{"compound": "MnSnS3", "space_group": "Pnma, orthorhombic", "method": "r²SCAN+rVV10", "mean phonon frequency [cm-1]": 198, "Debye temperature of the mean phonon frequency [K]": 380, "widest phonon gap [cm-1]": 0, "zero point energy [meV/atom]": 36.9, "isochoric specific heat at 298 K [J/(g K)]": 0.423}
{"compound": "NdSF", "space_group": "P4/nmm", "method": "r2SCAN", "mean phonon frequency (Nd) [cm-1]": 127, "mean phonon frequency (S) [cm-1]": 243, "mean phonon frequency (F) [cm-1]": 265}
{"compound": "MnNiP", "space_group": "P-62m, hexagonal", "method": "r2SCAN", "mean phonon frequency (Mn) [cm-1]": 183, "mean phonon frequency (Ni) [cm-1]": 195, "mean phonon frequency (P) [cm-1]": 307}
{"compound": "GdCoGa2", "space_group": "Cmmm, orthorhombic", "method": "r2SCAN", "mean phonon frequency (Gd) [cm-1]": 89, "mean phonon frequency (Co) [cm-1]": 184, "mean phonon frequency (Ga) [cm-1]": 160}
{"compound": "C8H8N2Na2O14U", "space_group": "P-1, triclinic", "method": "r²SCAN+U", "mean phonon frequency (Na) [cm-1]": 174, "mean phonon frequency (U) [cm-1]": 143, "mean phonon frequency (C) [cm-1]": 940, "mean phonon frequency (O) [cm-1]": 446, "mean phonon frequency (N) [cm-1]": 755, "mean phonon frequency (H) [cm-1]": 1686}
{"compound": "W3MoTe6Se2", "space_group": "P-6m2", "method": "r²SCAN+rVV10", "mean phonon frequency [cm-1]": 157, "Debye temperature of the mean phonon frequency [K]": 302, "widest phonon gap [cm-1]": 0, "zero point energy [meV/atom]": 29.3, "isochoric specific heat at 298 K [J/(g K)]": 0.180}
{"compound": "LaMn3Ga4O12", "space_group": "Im-3, cubic", "method": "r²SCAN+U", "mean phonon frequency (La) [cm-1]": 146, "mean phonon frequency (Mn) [cm-1]": 264, "mean phonon frequency (Ga) [cm-1]": 236, "mean phonon frequency (O) [cm-1]": 456}
{"compound": "TlCu(CO3)(OH)", "space_group": "P63/m, hexagonal", "method": "r²SCAN+rVV10", "mean phonon frequency (Tl) [cm-1]": 55, "mean phonon frequency (Cu) [cm-1]": 203, "mean phonon frequency (H) [cm-1]": 1649, "mean phonon frequency (C) [cm-1]": 976, "mean phonon frequency (O) [cm-1]": 483}
{"compound": "Pb2(BO3)F", "space_group": "P63/m, hexagonal", "method": "r2SCAN", "mean phonon frequency (Pb) [cm-1]": 85, "mean phonon frequency (B) [cm-1]": 875, "mean phonon frequency (O) [cm-1]": 454, "mean phonon frequency (F) [cm-1]": 168}
{"compound": "Mn2CoAl", "space_group": "F-43m, cubic", "method": "r2SCAN", "mean phonon frequency [cm-1]": 238, "Debye temperature of the mean phonon frequency [K]": 457, "widest phonon gap [cm-1]": 36, "zero point energy [meV/atom]": 44.3, "isochoric specific heat at 298 K [J/(g K)]": 0.453}
{"compound": "CaMnFeF6", "space_group": "P42nm, tetragonal", "method": "r²SCAN+U", "mean phonon frequency (Ca) [cm-1]": 238, "mean phonon frequency (Mn) [cm-1]": 199, "mean phonon frequency (Fe) [cm-1]": 211, "mean phonon frequency (F) [cm-1]": 260}
{"compound": "AlSb (aluminium antimonide)", "space_group": "P42/mnm, tetragonal", "method": "r²SCAN+rVV10", "mean phonon frequency (Al) [cm-1]": 273, "mean phonon frequency (Sb) [cm-1]": 117}
{"compound": "CaMoSiO5", "space_group": "C2/c", "method": "r²SCAN+U", "mean phonon frequency (Ca) [cm-1]": 183, "mean phonon frequency (Mo) [cm-1]": 249, "mean phonon frequency (Si) [cm-1]": 579, "mean phonon frequency (O) [cm-1]": 465}
{"compound": "Mg5TeSe4", "space_group": "P3m1", "method": "r²SCAN+rVV10", "mean phonon frequency (Mg) [cm-1]": 245, "mean phonon frequency (Te) [cm-1]": 97, "mean phonon frequency (Se) [cm-1]": 131}
{"compound": "cryolite-type Na3ScCl6", "method": "r2SCAN", "mean phonon frequency (Na) [cm-1]": 133, "mean phonon frequency (Sc) [cm-1]": 228, "mean phonon frequency (Cl) [cm-1]": 151}
{"compound": "Cs3Sr2PaS6", "space_group": "C2/m, monoclinic", "method": "r²SCAN+rVV10", "mean phonon frequency (Cs) [cm-1]": 61, "mean phonon frequency (Sr) [cm-1]": 120, "mean phonon frequency (Pa) [cm-1]": 116, "mean phonon frequency (S) [cm-1]": 202}
{"compound": "AgAlSnSe4", "space_group": "I-4, tetragonal", "method": "r²SCAN+rVV10", "mean phonon frequency (Ag) [cm-1]": 76, "mean phonon frequency (Al) [cm-1]": 306, "mean phonon frequency (Sn) [cm-1]": 143, "mean phonon frequency (Se) [cm-1]": 144}
{"compound": "K2PtH4", "space_group": "P42/mnm", "method": "r2SCAN", "mean phonon frequency (K) [cm-1]": 111, "mean phonon frequency (Pt) [cm-1]": 80, "mean phonon frequency (H) [cm-1]": 1090}
{"compound": "ordered In0.5Ga0.5S", "space_group": "I4/mcm, tetragonal", "method": "r2SCAN", "mean phonon frequency (In) [cm-1]": 80, "mean phonon frequency (Ga) [cm-1]": 182, "mean phonon frequency (S) [cm-1]": 240}
{"compound": "Ca5Ir3O12", "space_group": "P-62m, hexagonal", "method": "r2SCAN", "mean phonon frequency [cm-1]": 347, "Debye temperature of the mean phonon frequency [K]": 667, "widest phonon gap [cm-1]": 16, "zero point energy [meV/atom]": 64.6, "isochoric specific heat at 298 K [J/(g K)]": 0.400}
{"compound": "Y2VO4(AsO4)", "space_group": "I-4m2, tetragonal", "method": "r2SCAN", "mean phonon frequency (Y) [cm-1]": 187, "mean phonon frequency (V) [cm-1]": 434, "mean phonon frequency (As) [cm-1]": 339, "mean phonon frequency (O) [cm-1]": 446}
{"compound": "CaPdVO5", "space_group": "P-1, triclinic", "method": "r2SCAN", "mean phonon frequency (Ca) [cm-1]": 185, "mean phonon frequency (Pd) [cm-1]": 203, "mean phonon frequency (V) [cm-1]": 410, "mean phonon frequency (O) [cm-1]": 424}
{"compound": "NaLi2LaP2", "space_group": "P-3m1, trigonal", "method": "r2SCAN", "mean phonon frequency (Na) [cm-1]": 178, "mean phonon frequency (Li) [cm-1]": 334, "mean phonon frequency (La) [cm-1]": 104, "mean phonon frequency (P) [cm-1]": 215}
{"compound": "MgZnS2", "space_group": "P-4m2", "method": "r2SCAN", "mean phonon frequency (Mg) [cm-1]": 269, "mean phonon frequency (Zn) [cm-1]": 144, "mean phonon frequency (S) [cm-1]": 256}
{"compound": "RbAgO", "space_group": "I4/mmm, tetragonal", "method": "r2SCAN", "mean phonon frequency (Rb) [cm-1]": 84, "mean phonon frequency (Ag) [cm-1]": 115, "mean phonon frequency (O) [cm-1]": 363}
{"compound": "NaAlGe", "space_group": "P4/nmm", "method": "r2SCAN", "mean phonon frequency (Na) [cm-1]": 141, "mean phonon frequency (Al) [cm-1]": 254, "mean phonon frequency (Ge) [cm-1]": 145}
{"compound": "BaMgSbF", "space_group": "P4/nmm, tetragonal", "method": "r²SCAN+rVV10", "mean phonon frequency (Ba) [cm-1]": 92, "mean phonon frequency (Mg) [cm-1]": 225, "mean phonon frequency (Sb) [cm-1]": 105, "mean phonon frequency (F) [cm-1]": 213}
{"compound": "Rb3VO(CO3)(O2)2", "space_group": "Cm, monoclinic", "method": "r2SCAN", "mean phonon frequency (Rb) [cm-1]": 81, "mean phonon frequency (V) [cm-1]": 396, "mean phonon frequency (C) [cm-1]": 996, "mean phonon frequency (O) [cm-1]": 446}
{"compound": "NbS2Br2", "space_group": "C2/m", "method": "r²SCAN+rVV10", "mean phonon frequency (Nb) [cm-1]": 226, "mean phonon frequency (S) [cm-1]": 289, "mean phonon frequency (Br) [cm-1]": 127}
{"compound": "Ag5Cr2F12", "space_group": "C2/m, monoclinic", "method": "r²SCAN+U", "mean phonon frequency (Ag) [cm-1]": 95, "mean phonon frequency (Cr) [cm-1]": 330, "mean phonon frequency (F) [cm-1]": 273}
{"compound": "BaY2Si3O10", "space_group": "P21/m, monoclinic", "method": "r2SCAN", "mean phonon frequency (Ba) [cm-1]": 93, "mean phonon frequency (Y) [cm-1]": 192, "mean phonon frequency (Si) [cm-1]": 589, "mean phonon frequency (O) [cm-1]": 483}
{"compound": "TiVO3", "space_group": "R3c, rhombohedral", "method": "r²SCAN+U", "mean phonon frequency (Ti) [cm-1]": 289, "mean phonon frequency (V) [cm-1]": 268, "mean phonon frequency (O) [cm-1]": 435}